Compound, Space group, System, Functional, Result
Cu2HgSbSe2S2, "Fmm2, orthorhombic", superlattice with 1/1 periodicity, MN12-L, reflectance R at λ = 589 nm 33.60 %; real refractive index (589 nm) 3.165; extinction coefficient k at 589 nm 1.312; real refractive index (193 nm) 1.832; extinction coefficient k at 193 nm 1.780
GaCuHf, "P63/mmc, hexagonal", -, OFR2, volume 15.6 Å^3/atom